Q: What does RPA@PBEsol//r2SCAN+rVV10 give for SiMe3Cl adsorbed on amorphous SiO2 with 4.1 Si-CH3 per nm² (coverage 0.69 per nm², intact) (remark: not checked against measurements; one small patch, and a learned potential made the glass)?
A: The E_ads (negative for stable adsorption) is -0.32 eV.

Task: estimate the optB88-vdW//r2SCAN+rVV10 result for the reaction [C4H10N]* + Hf(NMe2)4 → NMe2* + [C4H10N]Hf(NMe2)3 (Hf(NMe2)4 = tetrakis(dimethylamido)hafnium) at a full inhibitor layer of butylamine (bound by BuNH2 + OH* → C4H10N* + H2O; 4.2 per nm²), less one molecule per cell, on a-HfO2 slab with 6.7 surface OH per nm² (lateral cell area: 1.19 nm²) (remark: not checked against measurements; in the adsorbed product the ligand only bridges to the surface; one patch of a glass that a learned potential made).
Answer: reaction energy from the separated reactants to the adsorbed products -0.76 eV

Task: estimate the ωB97M-V//r2SCAN+rVV10 with a CCSD(T) cluster correction result for the reaction Cl* + AsH3 → AsH2* + HCl on Si(100)-(2×1) with Cl-Si-Si-Cl surface dimers (one Cl per dimer atom) (lateral cell area: 1.18 nm²) (remark: not checked against measurements; the gaseous product is hardly bound there).
Answer: reaction energy from the separated reactants to the adsorbed products 0.39 eV

Q: What does harmonic transition-state theory on optB88-vdW//rev-vdW-DF2 give for the reaction SiCl2I* → SiCl2* + I* on Ni/Si-terminated NiSi(111) (remark: the same calculation in rev-vdW-DF2 missed its lab check on barriers)?
A: The log10(k_1/s⁻¹), forward step, T = 200 °C is 11.9, the log10(k_1/s⁻¹), forward step, T = 300 °C is 12.1, the log10(k_1/s⁻¹), forward step, T = 400 °C is 12.2 and the base-10 logarithm of the per-site reverse rate constant in s⁻¹ at 300 °C and unit coverages is 6.4.

Q: What does LAK on r2SCAN geometries give for an O atom (bonded to 2 In, 1 Ga and 1 Zn; to 2 In and 1 Ga without the defect; 3.93 Å from the defect) at an O vacancy holding two H (charge +2; as one H on metal and a hydroxyl; the missing O was bonded to 2 In, 1 Ga and 1 Zn; nearest metals Zn at 2.0 Å, Ga at 2.1 Å, In at 2.5 Å, In at 2.9 Å and Ga at 3.2 Å) in amorphous indium gallium zinc oxide with an atomic ratio of In:Ga:Zn = 1:2:1 (remark: such values missed their lab check; a learned potential made the glass)?
A: The ¹⁷O NMR quadrupolar coupling parameter C_Q is 3.46 MHz.

Task: estimate the DFT-r2SCAN result for Rh at an W site in a-Ru46W28N26 (unweighted average over sites) (remark: not checked against measurements; a learned potential made the glass; some hops differ from the host atom's; only 2 sites gave a value; sites were chosen for an easy hop of the host's atom).
Answer: E_b(solute–V_W), neighbouring pair, positive for attraction -0.10 eV and activation energy offset from tungsten self-diffusion by vacancy hopping (migration energy difference minus vacancy binding energy) -0.24 eV

Q: What does RPBE give for the Si vacancy on the Si-terminated (110) surface of FeB-type HfSi (top atoms rearranged into the most stable geometry found in the bulk-terminated surface cell) (remark: the same calculation in r2SCAN missed its lab check on pure metals' adatoms; uses lower magnetic states in which it wasn't relaxed)?
A: The migration energy E_m for motion along [001] is 1.32 eV, the activation energy Q for [001] diffusion, formation plus migration, at exact stoichiometry and 300 °C is 1.68 eV, the hopping barrier across [001] is 2.90 eV and the diffusion activation energy normal to [001], including the defect formation energy, for the stoichiometric crystal at 300 °C is 3.26 eV.

Task: estimate the DFT-HSE06 result for an ordinary C–C bond in the vicinity of the interface of SiO2 with the polar surfaces of 4H-SiC (model 4) (1.1 Å into the 4H-SiC from interface 1, the Si face, (0001), of 4H-SiC against SiO2, at a site bonded to 1 C + 3 Si) (remark: one site in one model; shallow levels aren't counted).
Answer: stable charge state q for all Fermi levels in the 4H-SiC gap 0.00 e

Task: estimate the B2GP-PLYP-D3(BJ)//ωB97X-D3(BJ) result for gaseous GaCl(NH2)2 (name: diamidochlorogallium) (remark: not checked against measurements).
Answer: adiabatic ionization energy 9.30 eV, adiabatic electron affinity 0.37 eV and vertical electron detachment energy of the anion 1.76 eV

Task: estimate the DFT-r2SCAN result for migration of the H interstitial in alpha-aluminum(III) oxide (R-3c, no. 167) (path: the lowest for long-range travel, charge -1) (remark: not checked against measurements).
Answer: migration barrier at a hydrostatic volumetric strain of -1.5% 1.494 eV, migration barrier at a hydrostatic volumetric strain of +1.5% 1.387 eV, migration energy at -2% biaxial strain in the (001) plane 1.421 eV, migration energy at +2% biaxial strain in the (001) plane 1.474 eV, migration energy at -1% strain under uniaxial stress along [100], most favorable orientation 1.375 eV and migration energy at +1% strain under uniaxial stress along [100], most favorable orientation 1.325 eV

Task: estimate the harmonic transition-state theory on optB88-vdW//rev-vdW-DF2 result for the decomposition AlH2Br* → AlH2* + Br* over Al-terminated γ-TiAl(110) (remark: the same calculation in rev-vdW-DF2 missed its lab check on barriers; a bond is so stretched that an adsorbate may be little more than its pieces).
Answer: log10(k_1/s⁻¹), forward step, T = 200 °C 8.1, log10(k_1/s⁻¹), forward step, T = 300 °C 9.0 and log10(k_1/s⁻¹), forward step, T = 400 °C 9.5

Q: What does RPBE on r2SCAN+rVV10 geometries give for FE Hf0.5Zr0.5O2 (orthorhombic, Pca21, (001) orientation) contacted on both sides by NbN(001) electrodes shorted together (cation-ordered monodomain film of 8 cation layers, rocksalt NbN electrodes strained to the film lattice, sharp interfaces, P relative to cubic fluorite) (remark: the same calculation in HSE06 missed its lab check; the electrode is strained by up to 6.6%; the film became distorted at an interface)?
A: The n-type Schottky barrier with polarisation pointing away from the interface is 1.89 eV, the electron Schottky barrier height with polarization pointing toward the interface is 1.16 eV, the Schottky barrier for holes Φ_Bp (P away from the contact) is 2.26 eV and the hole barrier Φ_h at the interface with positive bound polarization charge is 2.99 eV.

Task: estimate the transition-state theory on r2SCAN+rVV10 result for the reaction O-H* + HfCl4 → O-HfCl3* + HCl on amorphous TiO2 with 4.1 OH per nm² (1.46 nm² cell, gas at 10 Pa) (remark: not checked against measurements; one patch of a glass that a learned potential made; with estimated vibrations).
Answer: Arrhenius activation energy of the gaseous product's desorption step, 250 °C 0.51 eV, log10 of the pre-exponential of the product desorption step in s⁻¹ at 250 °C 15.8 and log10(k_des/s⁻¹) of the gaseous product at 250 °C 10.9

Task: estimate the transition-state theory with Eckart tunneling on PW6B95-D3(BJ)//ωB97X-D3(BJ) result for the homogeneous gas reaction HfI4 + H → HfI3 + HI (abstraction by H) (remark: not checked against measurements; a lower saddle may exist; part of the path wasn't followed, so the barrier may be higher; strong spin-orbit coupling is left out).
Answer: log10 k_HPL at 100 °C (k in cm³/molecule/s) -16.0, log10 k_HPL at 200 °C (k in cm³/molecule/s) -14.5, log10 k_HPL at 300 °C (k in cm³/molecule/s) -13.6 and log10 k_HPL at 400 °C (k in cm³/molecule/s) -12.9

Task: estimate the DFT-PBEsol result for Zr-doped SrTiO3 perovskite (2 Zr replacing Ti per 8 f.u.) (stress-free SQS, single configuration, sp. gr. Cc, pseudocubic c ≥ b ≥ a) (remark: not checked against measurements; omits the quantum motion that keeps real SrTiO3 non-polar; includes local shifts around the defects).
Answer: average Ti polar off-centering along a 0.045 Å, average polar displacement of Ti along b 0.045 Å and polar displacement parallel to c averaged over titanium sites 0.129 Å

Q: What does ωB97M-V/SMD//B3LYP-D4 with 12 explicit outer waters give for [Ga(C6H4O2)(H2O)4]+ in water (octahedral, singlet, ligand bound by 2 phenolic O; ligand, in any protonation state: catecholate)?
A: The total outer-water charge (IAO) is 0.36 e.

Q: What does r2SCAN+rVV10 give for a perovskite SrTiO3/SrZrO3 (111) superlattice (P21/c phase, 1/1 cation-layer periodicity, no external stress) (remark: not checked against measurements)?
A: The ECoN(Zr) is 6, the max. Zr displacement from ideal site is 0.00 Å, the average Ti bond length is 1.963 Å, the shortest nearest-neighbour bond length at Ti sites is 1.962 Å, the ECoN(Ti) is 6 and the max. Ti displacement from ideal site is 0.00 Å.

Task: estimate the BEEF-vdW on rescaled rev-vdW-DF2 geometries result for F in place of one Si atom 5.6 Å below the Si-terminated ZrSi2(021) surface (axes c < a < b) (remark: the same calculation in rev-vdW-DF2 missed its lab check on pure metals).
Answer: ΔE for host + HF(g) → host with F replacing one Si + ½ H2(g) + Si(s) 1.24 eV

Q: What does transition-state theory on r2SCAN+rVV10 give for the reaction C6H17N2Si* + NH3 → SiMe2(NMe2)2 + NH2* at a full inhibitor layer of bis(dimethylamino)dimethylsilane (bound by SiMe2(NMe2)2 → SiC6H17N2* + ½ H2; 1.9 per nm²) on clean (0001) surface of ruthenium (supercell area 1.57 nm², p_gas = 10 Pa) (remark: this method missed its lab check on layers' densities and losses; the loss may only thin the layer; the reference surface relaxed to a lower form)?
A: The log10 of the net rate per site in s⁻¹ at 150 °C, ignoring competing reactions is -4.9, the log10 of the net rate per site in s⁻¹ at 250 °C, ignoring competing reactions is -3.7, the log10 of the net rate per site in s⁻¹ at 350 °C, ignoring competing reactions is -2.9 and the log10 of the net rate per site in s⁻¹ at 450 °C, ignoring competing reactions is -2.3.

Q: What does DFT (LDA) give for tetragonal (P42/nmc) ZrO2 with Sr on 6.25% of the cation sites and compensating vacancies on 3.12% of the O sites (stress-free, one quasi-random Zr30Sr2O62 cell) (remark: not checked against measurements)?
A: The average high-frequency dielectric constant ε_∞ is 5.44.

Q: What does r2SCAN ΔSCF on r2SCAN+rVV10 geometries give for a surface Al atom (bonded to 3 N, and to S of the adsorbate; 0.1 Å above the adsorbate-free surface's top heavy atom) beside reacted H2S (split into SH (on Al) and H (on N)) on bare AlN(10-10) (coverage 1.08 per nm²) (remark: its lab check passed, but had no case like this; its calibration, in a metal, may not carry over; other products may be lower)?
A: The Al 2p3/2 XPS binding energy referred to the vacuum level of the surface before adsorption and calibrated to a single measured peak is 78.06 eV.

Task: estimate the ωB97M-V/SMD//B3LYP-D4 with no outer waters result for aqueous [Si(C6H5O3)(OH)3] (tetrahedral, singlet, ligand bound by 1 phenolic O; ligand, in any protonation state: maltolate).
Answer: Wiberg bond order from Si to the ligand's phenolic O 0.66, lowest Si–OH Wiberg bond index 0.74 and highest Wiberg bond index (WBI) between Si and a hydroxide ligand 0.75

Task: estimate the DFT-r2SCAN result for Ru on Pb's site in Pb2ZrTiO6 (R3m) (on the 3a site with 9 O neighbours at a mean 2.77 Å) (remark: this charge state isn't settled).
Answer: shortest Ru–O bond length, q = -2 2.10 Å and off-center distance of the Ru dopant, charge state -2 1.99 Å

Q: What does DFT-r2SCAN give for a Zn atom (bonded to 4 O; 2.60 Å from the defect) at interstitial H (charge -1; as a hydroxyl; nearest metals Zn at 2.6 Å, Zn at 2.6 Å, Zn at 2.6 Å, Zn at 2.7 Å and Zn at 2.7 Å) in amorphous Ga-Zn oxide (Ga:Zn = 2:1) (remark: such values missed their lab check; a learned potential made the glass; metals trap two of the electrons, and in HSE06 such forms are almost never as stable as charge +1; includes a lasting rearrangement of the glass)?
A: The QCC C_Q for Zn-67 is -35.4 MHz and the quadrupole asymmetry parameter η is 0.39.

Q: What does DFT-r2SCAN give for O vacancy in the vicinity of the a-SiO2/a-Al2O3 interface (distance to interface 2 = 5.4 Å, in a-Al2O3, Al coordination number 2) (remark: one site in one model; shallow levels aren't counted; a nearby site is lower; a lower state of another sort isn't counted; includes a wider rearrangement of the stack; a lower structure may be missing)?
A: The q(E_F = E_VBM), a-Al2O3 is 2 e and the q(E_F = E_CBM), a-Al2O3 is 0.00 e.

Q: What does HSE06 on r2SCAN geometries give for the IDB*-type inversion domain boundary on the (10-10) plane of cadmium monosulfide (P6_3mc, no. 186) (laterally displaced from the ideal geometry, in-plane biaxial strain ε = −2%) (remark: not checked against measurements)?
A: The planar fault energy is 112 mJ/m².

Task: estimate the DFT-HSE06 result for wurtzite-type ZnO with lithium substituted on 25% and indium on 25% of the cation sites (σ = 0, monodomain, single SQS configuration, Zn24Li12In12O48) (remark: not checked against measurements).
Answer: C11 145 GPa, C12 79 GPa, C13 70 GPa, C33 107 GPa and C44 38 GPa

Task: estimate the rev-vdW-DF2//r2SCAN+rVV10 result for the reaction Mo(CO)6 → Mo(CO)5* + CO at a full inhibitor layer of butyltrihydroxysilane (bound by Si(nBu)(OH)3 + NH2* → SiC4H11O3* + NH3; 3.4 per nm²) on a-Si3N4 slab terminated by NH2 (4.3 nm⁻²) and NH (4.3 nm⁻²) (lateral cell area: 1.16 nm²) (remark: not checked against measurements; from a constrained structure, not a true saddle; its edge-sharing tetrahedra may be unusually reactive; one patch of a glass that a learned potential made; the slab has a lower form).
Answer: ΔE_TS (vs. separated reactants) 4.07 eV, E_a from the adsorbed state 4.49 eV and shift of the transition-state energy by the inhibitor, inhibited less uninhibited surface, each at its best site 3.41 eV

Q: What does r2SCAN on PBEsol geometries give for random substitution of titanium by aluminum in trititanium aluminide (P6_3/mmc, no. 194) (c = 6.2/100 per lattice site, or 8% relative to Ti sites only)?
A: The N(E_F) is 0.64 states/(eV atom).

Task: estimate the r2SCAN+rVV10//rev-vdW-DF2 result for the dissociation of adsorbed CH3C(CH2)(CH3)N into adsorbed CH3C(CH2)CH3 and adsorbed N on the N-terminated (10-11) surface of ε-TaN (remark: the same calculation in rev-vdW-DF2 missed its lab check).
Answer: activation energy (E_a) relative to the adsorbed reactant state 0.76 eV

Task: estimate the HSE06 on r2SCAN geometries result for an In atom (bonded to 5 O; to 6 O without the defect; 2.62 Å from the defect) at an O vacancy (charge +2; the missing O was bonded to 2 In and 2 Ga; nearest metals In at 2.3 Å, Ga at 2.5 Å, In at 2.6 Å, Ga at 3.0 Å and Ga at 3.3 Å) in underdense amorphous InGaZnO4 of density 5.53 g/cm³ (remark: such values missed their lab check, which had only other elements; a learned potential made the glass).
Answer: ¹¹⁵In quadrupolar coupling constant C_Q 151 MHz

Q: What does ωB97M-V//r2SCAN+rVV10 give for the reaction Zn* + 2 F* + 2 CH4(g) → Zn vacancy + Zn(CH3)2(g) + 2 HF(g) at a top Zn atom (originally bonded to 5 F) on (110)-oriented ZnF2 surface (lateral cell area of 1.65 nm²) (remark: r2SCAN+rVV10 missed its lab check on which materials etch)?
A: The ΔE_rxn per atom removed (overall reaction) is 5.55 eV.